crystal & symmetry & system & functional & remark & result \\
\hline
diffusion of the pair of substitutional B and a vacancy on Si sites along the coincidence interface of tetragonal MoSi2(110) with Ti-terminated TiN(111) & - & commensurate 4:9 interface supercell, rotated 0.1°, TiN strained 0.9%/0.6% & RPBE & the same calculation in r2SCAN missed its lab check; an idealized interface & segregation energy relative to the same defect in bulk MoSi₂ (negative = favourable) -1.57 eV \\
Zr & P63/mmc & Y on Zr's site & PBEsol on r²SCAN geometries & not checked against measurements & E_sol(Y) vs. bulk Y 0.25 eV \\